- Cd2ZnTi [P4/mmm, tetragonal]: WC bulk elastic modulus 101 GPa
- PtHf2Si2 [C2/m, monoclinic], fixed Hf2NiSi2 cell: PET-OMat-S (machine-learned potential) Voigt–Reuss–Hill shear modulus 89.53 GPa, VRH Young's modulus 238.2 GPa, Poisson's ratio (Voigt–Reuss–Hill average) 0.330, longitudinal wave speed c_L in a polycrystal 5.230 km/s, polycrystalline shear wave velocity 2.632 km/s, Debye temperature (elastic) 351.4 K